high-temperature clinoenstatite (MgSiO3)
functional: DFT-r2SCAN
dω/dP of the highest-frequency phonon: 6.6 cm-1/GPa
Gruneisen parameter of the highest phonon mode: 0.72
smallest Gruneisen parameter of phonon modes at 50 cm-1 and above: -0.5
elastic bulk modulus: 118 GPa
experimental value: bulk modulus = 106.9 GPa (high-pressure clinoenstatite, 300 K, isothermal, uncertainty 26 GPa)

Mo6 Se8 Sn1 (space group R-3)
functional: DFT-r2SCAN
ΔEf: -0.6 eV/atom